Calculated properties

## K3TeH (Pm-3m, No. 221)
HSE12 results
calculated smallest direct gap: 4.293 eV